Computed values

Ga31FeSb24As8 in No. 8 / r²SCAN+rVV10 / modulus of rigidity (G): 36 GPa / Young's modulus: 90 GPa
ScAsTe in No. 62 / r²SCANh / formation energy per atom: -1.13 eV per atom
Mo2Nb6Hf in No. 12 / r²SCAN / modulus of rigidity (G): 38 GPa / Young's modulus: 107 GPa
Ir2Ca2O7 in No. 227 / r²SCAN / average volume per atom: 12.0 Å^3/atom